Simulation summary

W3Cu2Al4 in C2/m | DFT (LDA) | density of states within about 0.4 eV of the Fermi energy 0.615 states/eV per atom
tetragonal yttrium dicarbide in I4/mmm | DFT-PBEsol | density of states within about 0.4 eV of the Fermi energy 0.249 states/eV per atom
Ti6Rh7Al16 in Fm-3m | optB88-vdW | density of states within about 0.4 eV of the Fermi energy 0.556 states/eV per atom
ordered TaW0.5Mo0.5Se4 in P-6m2 | r2SCAN-L | density of states within about 0.4 eV of the Fermi energy 0.371 states/eV per atom
LaRhAsO in P4/nmm, antimony at the arsenic position (Sb_As), substituted fraction x = 1/8 | DFT-PBEsol | density of states within about 0.4 eV of the Fermi energy 0.485 states/eV per atom
Cr5Al6 in Immm | mBEEF (remark: not the ground state) | density of states within about 0.4 eV of the Fermi energy 0.406 states/eV per atom | DOS spin polarization near EF -12.27 % | largest on-site spin moment 3.154 μB
CaIn2Ga2 in I4/mmm, neutral indium-on-gallium antisite defect (In_Ga), 25 atoms/cell | HSE12 | density of states within about 0.4 eV of the Fermi energy 0.217 states/eV per atom
Y2Ir3Ga in R-3m, neutral yttrium monovacancy (V_Y), 24 atoms/cell | DFT (r2SCAN) (remark: doubtful: the average over energy may be far from the value at the Fermi level itself, and can even change the other way) | density of states within about 0.4 eV of the Fermi energy 0.626 states/eV per atom